Computed values

DFT-HSE06 gives a Si atom (bonded to 4 O at 1.58 to 1.75 Å; 2.3 Å from the defect's centre; 2.5 Å into the amorphous SiO2 from the interface) at interstitial H (charge +1; 1.2 Å into the amorphous SiO2 from the interface) in a stack of SiO2 layer on the (111) surface of silicon (remark: one small model of the interface; a lower structure may be missing) a silicon partial atomic charge (IAO scheme, ground state) of 1.84 e.